DFT results

Formula	Symmetry	Theory	Remark	Result	measured
C₁₀H₁₂Cl₂CuN₄O₂	P-1, no. 2	HSE06	-	magnitude of the largest Cu magnetic moment within atomic spheres 0.68 μ_B	-
monocalcium ferrite (CaFe₂O₄)	Pmmn, no. 59	HSE06	-	magnitude of the largest Fe magnetic moment within atomic spheres 4.04 μ_B; magnitude of the largest O magnetic moment within atomic spheres 0.34 μ_B	CaFe2O4 (Pnma): ordered moment = 4 μB (for Fe, 4.2 K)
Ge₂K₃O₈U	P-3m1, no. 164	HSE06	-	magnitude of the largest U magnetic moment within atomic spheres 0.88 μ_B	-
Ba5InSe6	C2/m	HSE06	-	magnitude of the largest In magnetic moment within atomic spheres 0.29 μ_B	-
BaI₄K₃	P6₃/mmc, no. 194	HSE06	-	magnitude of the largest Ba magnetic moment within atomic spheres 0.23 μ_B	-
CrO₆RhTa	P4₂nm, no. 102	HSE06	-	magnitude of the largest Cr magnetic moment within atomic spheres 2.35 μ_B; magnitude of the largest Rh magnetic moment within atomic spheres 0.47 μ_B	-
Ba₃O₉U₂V	P-3m1, no. 164	HSE06	-	magnitude of the largest V magnetic moment within atomic spheres 2.13 μ_B; magnitude of the largest U magnetic moment within atomic spheres 0.91 μ_B	-
AgBiCl₆Tl	C2, no. 5	HSE06	-	magnitude of the largest Ag magnetic moment within atomic spheres 0.38 μ_B; magnitude of the largest Cl magnetic moment within atomic spheres 0.12 μ_B	-
BiLi₄MnO₆	C2, no. 5	HSE06	-	magnitude of the largest Mn magnetic moment within atomic spheres 3.32 μ_B	-
Cl₈Fr₃Mn₂Na	P-3m1, no. 164	HSE06	-	magnitude of the largest Mn magnetic moment within atomic spheres 4.29 μ_B	-
Rb2U3MoO12	C2/m	HSE06	-	magnitude of the largest Mo magnetic moment within atomic spheres 1.00 μ_B	-
Dy6IO12	R-3	HSE06	4f moments left out	magnitude of the largest O magnetic moment within atomic spheres 0.13 μ_B; magnitude of the largest I magnetic moment within atomic spheres 0.11 μ_B	-
AuCs₂F₆	I4/mmm, no. 139	HSE06	-	magnitude of the largest Au magnetic moment within atomic spheres 0.41 μ_B; magnitude of the largest F magnetic moment within atomic spheres 0.14 μ_B	-
C10H24CuN4O14	P-1	HSE06	-	magnitude of the largest Cu magnetic moment within atomic spheres 0.78 μ_B	-
K₂O₂PtRb	Pnnm, no. 58	HSE06	-	magnitude of the largest Pt magnetic moment within atomic spheres 0.43 μ_B; magnitude of the largest O magnetic moment within atomic spheres 0.20 μ_B	-
Ni₂Se₆Ta	C2/m, no. 12	HSE06	-	magnitude of the largest Ni magnetic moment within atomic spheres 0.81 μ_B; magnitude of the largest Ta magnetic moment within atomic spheres 0.23 μ_B; magnitude of the largest Se magnetic moment within atomic spheres 0.15 μ_B	-
CeFr₂I₆Na	Fm-3m, no. 225	HSE06	-	magnitude of the largest Ce magnetic moment within atomic spheres 1.00 μ_B	-
Br₆NiRbRu	P312, no. 149	HSE06	-	magnitude of the largest Ni magnetic moment within atomic spheres 1.65 μ_B; magnitude of the largest Ru magnetic moment within atomic spheres 0.79 μ_B	-
BO₄V₂	P2₁/c, no. 14	HSE06	-	magnitude of the largest V magnetic moment within atomic spheres 1.89 μ_B	-
tavorite LiFe(SO4)F	P-1	HSE06	-	magnitude of the largest Fe magnetic moment within atomic spheres 3.46 μ_B	-
Br₆CaCsU	P-31c, no. 163	HSE06	-	magnitude of the largest U magnetic moment within atomic spheres 2.79 μ_B	-
Fe₁₄O₁₅	P-1, no. 2	HSE06	-	magnitude of the largest Fe magnetic moment within atomic spheres 3.99 μ_B	-
AgAuF₆H	P1, no. 1	HSE06	-	magnitude of the largest Ag magnetic moment within atomic spheres 0.62 μ_B; magnitude of the largest F magnetic moment within atomic spheres 0.11 μ_B	-
CKMnO₇P	P2₁, no. 4	HSE06	-	magnitude of the largest Mn magnetic moment within atomic spheres 2.71 μ_B	-
Br₃KTi	P1, no. 1	HSE06	-	magnitude of the largest Ti magnetic moment within atomic spheres 1.56 μ_B	-
C₃₄H₂₈Cl₄Cu₂N₂O₈	P-1, no. 2	HSE06	-	magnitude of the largest Cu magnetic moment within atomic spheres 0.76 μ_B	-
Cl₄Ga₂Mn	Pbam, no. 55	HSE06	-	magnitude of the largest Mn magnetic moment within atomic spheres 4.48 μ_B	-
FeInLi₂O₁₄P₄	P1, no. 1	HSE06	-	magnitude of the largest Fe magnetic moment within atomic spheres 4.09 μ_B	-
Ba₂Mn₂O₅	Imma, no. 74	HSE06	-	magnitude of the largest Mn magnetic moment within atomic spheres 3.61 μ_B	-
Ba3O2(PO4)	Cm	HSE06	-	magnitude of the largest O magnetic moment within atomic spheres 0.50 μ_B	-
Ag₂F₈InSr	P-1, no. 2	HSE06	-	magnitude of the largest Ag magnetic moment within atomic spheres 0.34 μ_B	-
Na3MoF7	Cm	HSE06	-	magnitude of the largest Mo magnetic moment within atomic spheres 1.15 μ_B	-